DFT results

With r2SCAN+rVV10, we obtain for the reaction N-H* + GaCl3 → N-GaCl2* + HCl (first ligand exchange) on GaN(10-10) with NH<sub>2</sub> and H coadsorbed on all surface Ga and N sites, respectively (one per site) (0.99 nm² cell) an equilibrium length of the product's newly created Ga-N bond of 1.85 angstrom.